a-InGaZnO4, O atom (neighbours Zn at 1.89 Å (which has 4 O), Zn at 1.94 Å (3 O), In at 2.05 Å (4 O), Zn at 2.33 Å (5 O); 3.89 Å from the defect) at an O vacancy holding one H (charge -1; as H on metal; the missing O was bonded to 1 In and 3 Zn; nearest metals In at 1.4 Å, Zn at 2.2 Å, Zn at 2.4 Å, Zn at 3.0 Å and In at 3.2 Å)
functional: r2SCAN ΔSCF
remark: not checked against measurements; a learned potential made the glass; metals trap two of the electrons, and in HSE06 such forms are almost never as stable as charge +1; includes a lasting rearrangement of the glass; without the cell's charged background, about 0.2 eV higher per unit of positive charge
XPS chemical shift ΔE_b of the O 1s level relative to its mean in the defect-free film: -0.79 eV